We ran r²SCAN+U on Mg2HfVO6 (space group P1) and found that its first-order pressure coefficient of the electronic gap is -6.6 meV/GPa, its calculated derivative of the band gap with respect to ln V is 1.18 eV, its calculated direct-gap volume deformation potential aV is 1.13 eV, its slope of ln(magnetic moment) vs. ln(volume) is 0.37 and its B is 180 GPa.
When NbCoAl5 (space group P4/mmm) is calculated with r²SCAN, the volume-normalised absorption cross-section of a small spherical particle in water over 400–700 nm is 15 μm²/μm³ and the volume-normalised absorption cross-section of a small spherical particle in water over 700–1350 nm is 7.8 μm²/μm³.